Computed values

| formula | symmetry | measured | method | heat of formation [eV atom⁻¹] |
|---|---|---|---|---|
| CaPtCd intermetallic | Pnma, #62 | - | r2SCAN | -0.8 |
| PdTeS | Pca21 | - | PBEsol | -0.3 |
| CsRh2Si2 (cesium rhodium silicide) | I4/mmm, #139 | - | r2SCAN+rVV10 | -0.6 |
| RbNaTa2O6 (rubidium sodium tantalum oxide) | Pmm2, #25 | - | r2SCAN | -2.8 |
| RbK3Nb3SbO12 | R-3m | - | r2SCAN | -2.5 |
| FMgRbS | I-4m2, #119 | - | r2SCAN+rVV10 | -2.2 |
| I2O5Sc2Sr3 | Cmmm, #65 | - | r2SCAN+rVV10 | -3.2 |
| ScAg3Hg2O2 | P-3m1 | - | r2SCAN | -1.2 |
| Tl2BaI4 | I4/mmm | - | r2SCAN+rVV10 | -1.2 |
| CaPtGe2 | Cmcm | - | r2SCAN+rVV10 | -0.8 |
| half-Heusler AsHfIr | - | - | r2SCAN | -1.0 |
| Tl2O | P42/mnm | Tl2O (R-3m): formation enthalpy -178.7 kJ/mol (298 K) | rev-vdW-DF2 | -0.4 |
| iridium oxide (IrO2) | P-3m1, #164 | IrO2 (P42/mnm): formation enthalpy -241.5 kJ/mol (298 K) | PBEsol | -0.6 |
| Tl2Te3Br | Cmcm | - | r2SCAN+rVV10 | -0.4 |
| Zr3Ta2C5 (zirconium tantalum carbide) | R-3m, #166 | - | r2SCAN | -0.9 |
| BaPdH3 (barium palladium hydride) | Pm-3m, #221 | - | BEEF-vdW | -0.4 |